When NaRu(PO4)2 (space group R-3) is calculated with r2SCAN meta-GGA, the largest local moment is 1.50 μB, the magnetization is 0.00 T and the FM stabilisation energy against the most favourable competing order is -20 meV per magnetic atom.

We ran r2SCAN meta-GGA on C15b GdMgNi4 and found that its largest local moment is 7.10 μB, its magnetization is 0.88 T and its absolute value of the spin polarization at E_F is 53 %.